Computed values

1. Au5In4Ga (space group P1): r2SCAN meta-GGA resistivity times mean free path along worst axis 13.5 ×10⁻¹⁶ Ω m²
2. SrNiRh (space group Imma): r2SCAN meta-GGA electrons per atom (filled shells, Ni 3d) 8.9, band centre from the Fermi level (filled shells, Ni 3d) -1.53 eV, electrons per atom (filled shells, Rh 4d) 8.7, band centre from the Fermi level (filled shells, Rh 4d) -1.98 eV
3. Cs2BeSnTe4 (space group Fddd): r2SCAN+rVV10 volume 40.4 Å³ per atom
4. Sr3Rh2P (space group R-3c): r2SCAN meta-GGA states at the Fermi level per eV per atom of its element (Sr 4d) 0.24, states at the Fermi level per eV per atom of its element (Rh 4d) 0.61, states at the Fermi level per eV per atom of its element (P 3p) 0.55
5. copper(I) sulfide (space group Pnma): r2SCAN meta-GGA field gradient Vzz (S) 2.61 ×10²¹ V/m², field gradient's asymmetry (S) 0.91, quadrupole coupling size (S) 4.37 MHz, highest NQR line (S) 2.47 MHz
6. TaWS4 (space group Cmm2): r2SCAN+rVV10 mean Bader charge (Ta) 1.87 e, mean Bader charge (W) 1.45 e, mean Bader charge (S) -0.83 e
7. CaZrCl6 (space group C2/m): r2SCAN+rVV10 nearest neighbours (Zr–Cl) 2.46 Å, nearest neighbours (Ca–Cl) 2.72 Å
8. BaCu2Al (space group P63/mmc): r2SCAN meta-GGA states at the Fermi level per eV per atom of its element (Ba 5d) 0.68, states at the Fermi level per eV per atom of its element (Cu 3d) 0.12, states at the Fermi level per eV per atom of its element (Al 3p) 0.71